Computed values

[AK13] Al3PAs2 [Cmc21]: directional harmonic mean hole mass ⟨1/mh*⟩⁻¹ = 0.492 m_0
[HSE12] BaMgO8S2 [R-3, rhombohedral]: calculated E_gap = 8.72 eV
[HSE06] Ti7Mo intermetallic [P4/mmm, tetragonal] (remark: without LO-TO splitting): highest optical phonon frequency at Γ = 261 cm-1
[HSE06] Ti2NbIr [Ama2]: calculated E_gap = 0.00 eV